{"compound": "Pt7Al", "space_group": "Fm-3m", "system": "at 6 GPa", "method": "r²SCAN+SOC", "remark": "doubtful", "density of states N(E) averaged over approximately E_F ± 0.2 eV [states/eV per atom]": 0.916}
{"compound": "Ni2MoZrSi4", "space_group": "No. 99", "method": "PBEsol", "density of states N(E) averaged over approximately E_F ± 0.2 eV [states/eV per atom]": 0.707}
{"compound": "Ti2Co", "space_group": "I4/mmm", "system": "-1.2% uniaxial strain along [110]", "method": "HSE06", "density of states N(E) averaged over approximately E_F ± 0.2 eV [states/eV per atom]": 0.556, "spin polarisation in the vicinity of the Fermi level [%]": 12.98, "maximum spin magnetic moment on a single atom [μB]": 1.653, "strain energy per atom [meV atom⁻¹]": 1.510, "σ (uniaxial, tension positive) [GPa]": -2.366}
{"compound": "VSSe", "space_group": "Cm", "method": "optB88-vdW", "density of states N(E) averaged over approximately E_F ± 0.2 eV [states/eV per atom]": 0.461, "spin polarisation in the vicinity of the Fermi level [%]": -54.83, "maximum spin magnetic moment on a single atom [μB]": 0.917}
{"compound": "MoRePSb3", "space_group": "No. 8", "method": "r2SCAN", "density of states N(E) averaged over approximately E_F ± 0.2 eV [states/eV per atom]": 0.477}
{"compound": "NiAs-type NbS", "system": "under 5 GPa pressure", "method": "PBEsol", "density of states N(E) averaged over approximately E_F ± 0.2 eV [states/eV per atom]": 0.644, "mean Fermi speed [10⁵ m/s]": 5.323}
{"compound": "Al4NiCo2Ru", "space_group": "No. 123", "system": "-1.2% biaxial strain parallel to (100)", "method": "PBEsol", "density of states N(E) averaged over approximately E_F ± 0.2 eV [states/eV per atom]": 0.468, "maximum spin magnetic moment on a single atom [μB]": 0.000, "strain energy per atom [meV atom⁻¹]": 3.382, "⟨σ_∥⟩ (tension positive) [GPa]": -3.828}
{"compound": "NdLuO2", "space_group": "No. 166", "method": "PBEsol", "density of states N(E) averaged over approximately E_F ± 0.2 eV [states/eV per atom]": 1.564, "mean Fermi speed [10⁵ m/s]": 1.034, "spin polarisation in the vicinity of the Fermi level [%]": 82.61, "maximum spin magnetic moment on a single atom [μB]": 3.245}
{"compound": "MnLu6As2", "space_group": "No. 189", "method": "r2SCAN", "density of states N(E) averaged over approximately E_F ± 0.2 eV [states/eV per atom]": 0.510, "spin polarisation in the vicinity of the Fermi level [%]": -21.87, "maximum spin magnetic moment on a single atom [μB]": 3.243}
{"compound": "HfTaV2C4", "space_group": "C2/m", "method": "SCAN", "density of states N(E) averaged over approximately E_F ± 0.2 eV [states/eV per atom]": 0.428}
{"compound": "InFe2Y2", "space_group": "No. 65", "system": "+1.6% biaxial strain parallel to (010)", "method": "PBEsol", "density of states N(E) averaged over approximately E_F ± 0.2 eV [states/eV per atom]": 0.929, "strain energy per atom [meV atom⁻¹]": 4.595, "⟨σ_∥⟩ (tension positive) [GPa]": 2.300}
{"compound": "V2Ti2Si2C", "space_group": "No. 8", "system": "under 12 GPa pressure", "method": "r2SCAN", "density of states N(E) averaged over approximately E_F ± 0.2 eV [states/eV per atom]": 0.583}
{"compound": "NbMoRuIr", "space_group": "F-43m", "method": "WC", "density of states N(E) averaged over approximately E_F ± 0.2 eV [states/eV per atom]": 1.671, "mean Fermi speed [10⁵ m/s]": 2.468}
{"compound": "CuCaO2", "space_group": "No. 65", "system": "+1.5% uniaxial deformation along [001]", "method": "r²SCAN+D3(BJ)", "density of states N(E) averaged over approximately E_F ± 0.2 eV [states/eV per atom]": 0.272}
{"compound": "In2AgMnTe4", "space_group": "No. 121", "system": "-3% biaxial strain parallel to (001)", "method": "PBEsol", "density of states N(E) averaged over approximately E_F ± 0.2 eV [states/eV per atom]": 0.357, "spin polarisation in the vicinity of the Fermi level [%]": -80.04, "maximum spin magnetic moment on a single atom [μB]": 3.877, "strain energy per atom [meV atom⁻¹]": 5.859, "⟨σ_∥⟩ (tension positive) [GPa]": -0.979}
{"compound": "CsCl-type AlIr", "system": "+3% uniaxial deformation along [110]", "method": "LDA", "remark": "doubtful", "density of states N(E) averaged over approximately E_F ± 0.2 eV [states/eV per atom]": 0.396}